1. Ag₂Co₇Sn₃ (P3m1, No. 156): DFT (PBEsol) energy of formation 0.1 eV/atom
2. La₃ScO₆ (Cm, No. 8): WC (remark: doubtful: it includes the strain energy of another functional's geometry) energy of formation -3.4 eV/atom